First-principles data

Bi3GaO6 (P21/c) by PBEsol (remark: doubtful) -> hole mass (harmonic mean over directions) 1.504 m_e
BiRhBr6 (C2, monoclinic), sheet, 1 monolayer by r²SCAN+D3(BJ) (remark: doubtful) -> hole mass (harmonic mean over directions) 5.708 m_e
ordered WS1.5Te0.5 (C2/m, monoclinic) by GLLB-SC -> hole mass (harmonic mean over directions) 0.861 m_e
Zn3Cd2S4Se (P1, triclinic) by r²SCAN -> hole mass (harmonic mean over directions) 0.359 m_e, energy of mixing from Cd5S4Se and Zn5S4Se in the I-4 structure 8.100 meV/atom
Ba2AuS2Cl (C2/m, monoclinic) by PBEsol (remark: doubtful: the cells may differ in a second way, such as a distortion that only some of them made, so their differences needn't come from the stated change) -> hole mass (harmonic mean over directions) 1.528 m_e
YLu3Sc4In2N10 (C2) by r²SCAN -> hole mass (harmonic mean over directions) 0.459 m_e, energy of mixing from Y2Sc2InN5 and Lu2Sc2InN5 in the C2 structure -2.136 meV/atom
CaCdI4 (C2/m), sheet, 2 layers by r²SCAN+D3(BJ)+SOC -> hole mass (harmonic mean over directions) 0.568 m_e
Na3AgAu2C6 (C2/m, monoclinic) by r²SCAN+rVV10 -> hole mass (harmonic mean over directions) 0.808 m_e, energy of mixing from NaAgC2 and NaAuC2 in the P4/mmm structure -2.436 meV/atom
Al5Ga3Ge4O20 (P1, triclinic) by PBEsol -> hole mass (harmonic mean over directions) 2.844 m_e, median energy of the optical transitions 10.67 eV, energy of mixing from Ga2GeO5 and Al2GeO5 in the Pnnm structure 2.409 meV/atom
YHBrI (P-3m1) by LDA (remark: doubtful: differences from other cells or methods may come from unequal k-meshes, smearings or other settings) -> hole mass (harmonic mean over directions) 0.981 m_e
ordered CdTe0.75Se0.25 (P-43m, cubic) by BLYP -> hole mass (harmonic mean over directions) 0.090 m_e, highest zone-centre vibration of the computed cell 154.2 cm⁻¹, energy of mixing from CdSe and CdTe in the F-43m structure 10.36 meV/atom
MoWO4F4 (C2/m, monoclinic) by r²SCAN+rVV10 (remark: doubtful) -> hole mass (harmonic mean over directions) 1.722 m_e
Ag2O3 (Fdd2, orthorhombic) by r²SCAN (remark: doubtful) -> hole mass (harmonic mean over directions) 2.955 m_e
Ac4SiGeI4 (P2/m) by rev-vdW-DF2 (remark: doubtful) -> hole mass (harmonic mean over directions) 0.408 m_e
ordered AlP0.8Sb0.2 (Cm, monoclinic) by r²SCAN -> hole mass (harmonic mean over directions) 0.352 m_e
SrGeN2 (P21/c) by r²SCAN+SOC (remark: doubtful) -> hole mass (harmonic mean over directions) 1.981 m_e
MgZnBiSbN4 (Pc, monoclinic) by PBEsol (remark: doubtful) -> hole mass (harmonic mean over directions) 0.988 m_e
CdZn2STe2 (P3m1, trigonal) by PBEsol+D3(BJ) -> hole mass (harmonic mean over directions) 0.200 m_e
Au4GeO4 (P42/n, tetragonal) by TASK -> hole mass (harmonic mean over directions) 1.395 m_e
Pd2GeO6 (C2/m) by PBEsol -> hole mass (harmonic mean over directions) 2.379 m_e
PbMnBr4 (P2/m, monoclinic) by rVV10 (remark: doubtful) -> hole mass (harmonic mean over directions) 1.504 m_e
Sn6B3O9Br2Cl (R3, rhombohedral) by HSE06 -> hole mass (harmonic mean over directions) 0.991 m_e, energy of mixing from Sn2BO3Br and Sn2BO3Cl in the P321 structure 1.423 meV/atom
ScNaNbVO7 (P1) by LDA+U -> hole mass (harmonic mean over directions) 2.748 m_e
SnZnHg2S4 (P-42m, tetragonal) by HISS+SOC -> hole mass (harmonic mean over directions) 0.660 m_e